Mg6TeS5 [Pm] by r2SCAN → enthalpy of formation -1.53 eV per atom
InBi [#186] by HSE06 (remark: doubtful: it includes the strain energy of another functional's geometry) → enthalpy of formation -0.06 eV per atom
ordered Mg0.5Zn0.5SnAs2 [#82] by HSE06 → electron band mass 0.06 m_0
BaTeI [Immm] by LDA → electron band mass 0.40 m_0
NaLaSnO4 [#129] by r2SCAN → average volume per atom 14.6 Å³/atom
Ca3Ga2O6 [I4/mmm] by AM05 → mean high-frequency relative permittivity 4.041, zero-frequency electronic refractive index (directional average) 2.010, signed birefringence (n_ε − n_ω) -0.058
ordered Cd0.5Zn0.5S0.625Se0.375 [#156] by r2SCAN (remark: without LO-TO splitting) → maximum zone-center phonon frequency (no LO-TO splitting) 334 cm⁻¹
Zn3MoN4 [#121] by r2SCAN (remark: doubtful) → harmonic average of the effective mass of holes over crystal directions 0.818 m_0
ZrV4W [F-43m], at 3 GPa by LDA → N(E) within ~0.2 eV of E_F 1.358 states/eV per atom
LaZnInGa2 [Imm2] by r2SCAN → electron-phonon resistivity at 300 K 22.4 uOhm cm
ordered Cd0.75Zn0.25S0.75Te0.25 [#6] by MACE-MPA-0+D3(BJ) (machine-learned potential) → bulk elastic modulus 54 GPa
ThOsH6 [#166], at 6 GPa by AK13 → mean high-frequency relative permittivity 7.849, zero-frequency electronic refractive index (directional average) 2.802, signed birefringence (n_ε − n_ω) 0.081
ordered Sn0.2Ge0.6Si0.2 [#44] by PBEsol → average volume per atom 24.3 Å³/atom
TiV5W2 [#139] by LDA → N(E) within ~0.2 eV of E_F 1.452 states/eV per atom
Rh2Ni2Mg3In [Fmmm], -3% biaxial strain in the (100) plane by PBEsol → average volume per atom 14.2 Å³/atom
ZnAlPS [R3m] by mBJ → harmonic average of the effective mass of holes over crystal directions 0.472 m_0